r2SCAN+rVV10 predicts that KAs(001) (P212121) on top of InSb(100) (F-43m) has a work of separation of 0.648 J/m², a shortest distance across of 2.78 Å and an interface dipole of -2.97 eV.

r2SCAN+rVV10 predicts that MgSc2S4(110) (Fd-3m) on top of Cu2O(110) (Pn-3m) has a work of separation of 1.29 J/m², a shortest distance across of 1.99 Å and an interface dipole of -0.111 eV.

r2SCAN+rVV10 gives TaIr3(110) (Pm-3m) on top of Gd3NbO7(100) (Cmcm), fit 2 (remark: this method failed a lab check: work of separation) a work of separation of 2.35 J/m².

r2SCAN+rVV10 gives Re(0001) on Ta2C(01−11) (anti-CdI2 structure) a work of separation of 4.66 J/m², a work of adhesion (at most twice the metal's surface energy) of 4.66 J/m², a contact angle of 63.1 degrees and a spacing of 2.09 Å.

r2SCAN+rVV10 predicts that bilayer Cd(OH)2 has a work of separation of 0.565 J/m², a shear stiffness of 47.6 GPa/nm and a gap between the layers' outermost nuclei of 0.441 Å.

r2SCAN+rVV10 predicts that Cu(111) (Fm-3m) on top of Zr3N4(100) (Pnma) (remark: this method failed a lab check: work of separation) has a work of separation of 1.80 J/m².

r2SCAN+rVV10 gives P-6m2 NbN(10-10) on Ia-3 Gd2O3(110) (remark: this method failed a lab check: work of separation) a work of separation of 1.38 J/m².

r2SCAN+rVV10 predicts that GdScO3(001) (Pnma) on top of BiFeO3(11-20) (R3c), fit 2 has a work of separation of 2.87 J/m², a shortest distance across of 1.97 Å and an interface dipole of -0.813 eV.

r2SCAN+rVV10 predicts that Pm-3m TiRu(111) on P-3m1 AgScSe2(0001), fit 2 (remark: this method failed a lab check: work of separation) has a work of separation of 2.33 J/m².

r2SCAN+rVV10 predicts that HfO2(110) (Pca21) on top of SrZrN2(10-14) (R-3m) has a work of separation of 2.10 J/m², a shortest distance across of 2.10 Å and an interface dipole of 1.30 eV.

r2SCAN+rVV10 predicts that I4/mmm NbPd3(001) on Pnma SrNbO3(010) has a work of separation of 3.32 J/m², a shortest distance across of 2.16 Å and a contact potential of 2.76 eV.

r2SCAN+rVV10 gives WSi2(110) (I4/mmm) on top of MoTe2(0001) (P63/mmc), fit 2 (remark: this method failed a lab check: work of separation) a work of separation of 0.860 J/m².

r2SCAN+rVV10 gives AgSbF6(100) (Ia-3) on top of BaSnO3(100) (Pm-3m) a work of separation of 0.970 J/m², a shortest distance across of 2.30 Å and an interface dipole of 0.622 eV.

r2SCAN+rVV10 predicts that Cu2ZnSiS4(110) (Pmn21) on top of Ca2Sn(101) (Pnma) has a work of separation of 1.13 J/m², a shortest distance across of 2.56 Å and an interface dipole of 0.629 eV.

r2SCAN+rVV10 predicts that I-42d CuInS2(110) on Pnma La2TiO5(100), fit 2 has a work of separation of 1.32 J/m², a shortest distance across of 2.02 Å and an interface dipole of 1.52 eV.

r2SCAN+rVV10 gives W(110) on ZrO2-ended BaZrO3(001) (cubic perovskite type) (remark: this method failed a lab check: a work of adhesion's change between two substrates) a work of separation of 1.66 J/m², a work of adhesion (at most twice the metal's surface energy) of 1.66 J/m² and a contact angle of 125 degrees.